Computed values

crystal  system  functional  remark  result
Pca2_1 Hf$_{0.5}$Zr$_{0.5}$O$_2$ (011) slab in vacuum (8 cation layers)  polar axis: c, ordering: alternate Hf and Zr planes, adsorbate loading per face: 5 H$_2$O per 37 Å²  r2SCAN+rVV10  not checked against measurements  avg. cation Bader charge, cation layer no. 1 from positive polar face 2.68 e; avg. cation Bader charge, cation layer no. 2 from positive polar face 2.68 e; avg. cation Bader charge, cation layer no. 3 from positive polar face 2.66 e; avg. cation Bader charge, cation layer no. 4 from positive polar face 2.67 e; avg. cation Bader charge, cation layer no. 5 from positive polar face 2.67 e; avg. cation Bader charge, cation layer no. 6 from positive polar face 2.67 e
a free-standing (001) film of 6 cation layers cut from monoclinic (P21/c) ZrO2  with 4 H2O taken up on each face per 27 Å² cell  r2SCAN+rVV10  not checked against measurements  cation Bader charge averaged over cation layer 1 on both sides (layer 1 = outermost) 2.68 e; cation Bader charge averaged over cation layer 2 on both sides (layer 1 = outermost) 2.67 e; cation Bader charge averaged over cation layer 3 on both sides (layer 1 = outermost) 2.67 e
Pca2_1 HfO$_2$ (101) slab in vacuum (8 cation layers)  polar axis ∥ c, surface O-to-F exchange (2 F per O) at a coverage of 2 exchanged O per 36 Å² on each face  r2SCAN+rVV10  not checked against measurements; it may have no barrier to the lower form; only metastable  avg. cation Bader charge, cation layer no. 1 from positive polar face 2.67 e; avg. cation Bader charge, cation layer no. 2 from positive polar face 2.68 e; avg. cation Bader charge, cation layer no. 3 from positive polar face 2.66 e; avg. cation Bader charge, cation layer no. 4 from positive polar face 2.67 e; avg. cation Bader charge, cation layer no. 5 from positive polar face 2.66 e; avg. cation Bader charge, cation layer no. 6 from positive polar face 2.66 e